A (100) slab of NiBi₄ in #125 (film thickness 6.5 Å) was studied in GGA-PBEsol, where its average nearest-neighbor distance equals 2.644 Å, its slab thickness between the outermost nuclei equals 5.407 Å and its shortest interatomic distance equals 2.613 Å.

A neutral Bi-site vacancy in Ti₅InBi₂ in #15 (supercell size: 32 atoms) was studied in rMS-RPBEl, where its DOS within ~0.4 eV of E_F equals 1.023 states/eV per atom.

Within r²SCAN, a B-on-Al substitution (site 3 of 3) in GaAl₅P₆ in #115 (1 out of 20) is found to have a substitution energy E_sub of 1.94 eV.

A Ta-on-Y substitution (site 2 of 3) in monoclinic Y₂O₃ in #12 (1 out of 18) was studied in GGA-PBEsol, where its net spin magnetic moment per cell equals 2 Bohr magnetons.